formula  symmetry  functional  result
Sc6PtBi2  P-62m  r2SCAN  average partial charge on scandium by Bader partitioning 1.33 e; average partial charge on platinum by Bader partitioning -3.67 e; average partial charge on bismuth by Bader partitioning -2.17 e
Sn3AsTeS  P2_1/m  r2SCAN+rVV10  average partial charge on tin by Bader partitioning 0.80 e; average partial charge on arsenic by Bader partitioning -0.76 e; average partial charge on tellurium by Bader partitioning -0.63 e; average partial charge on sulfur by Bader partitioning -1.01 e
Na2CaZrO4  P2/m  r2SCAN  average partial charge on sodium by Bader partitioning 0.87 e; average partial charge on calcium by Bader partitioning 1.52 e; average partial charge on zirconium by Bader partitioning 2.58 e; average partial charge on oxygen by Bader partitioning -1.46 e
Au4HgP10  R3m  r2SCAN  average partial charge on gold by Bader partitioning -0.13 e; average partial charge on mercury by Bader partitioning 0.23 e; average partial charge on phosphorus by Bader partitioning 0.03 e